With TASK, we obtain for an O vacancy with added N near the interface of amorphous Al2O3 on monolayer WSe2 (1.7 Å into the amorphous Al2O3 from interface 1) (remark: one site in one model; shallow levels aren't counted) a charge state of lowest formation energy for EF from Ev to Ec of monolayer WSe2 of -1 e.